At the TM level, a (11-20)-oriented surface of InSnBi (P3m1) (5.1 Å film) (remark: doubtful: it includes the strain energy of another functional's geometry) shows a specific surface energy of 0.5 J m-2. According to PBEsol, a (110)-oriented surface of Zr2Pd2AlSb (I-42d) (8.8 Å film) has a specific surface energy of 1.8 J m-2. At the r2SCAN level, the (100) surface of MnZn2N3 (Cmc21) (4.7 Å film) (remark: not the ground state) shows a specific surface energy of 1.3 J m-2. At the PBEsol+U level, a (11-20)-oriented surface of UBi2O6 (P-3m1) (3.9 Å film) shows a specific surface energy of 0.3 J m-2. According to PBEsol, a (100)-oriented surface of Rb2CuAuCl6 (I4/mmm) (10.5 Å film) has a specific surface energy of 0.1 J m-2. According to PBEsol, a (100)-oriented surface of LaIrZn (Pnma) (10.6 Å film) has a specific surface energy of 1.6 J m-2. According to r2SCAN, a (10-11)-oriented surface of Na2ThAs2 (P-3m1) (10.3 Å film) has a specific surface energy of 1.4 J m-2. At the PET-OMat-S (machine-learned potential) level, the (11-20) surface of Co3Ag3Cu (R3m) (5.3 Å film) shows a specific surface energy of 1.2 J m-2.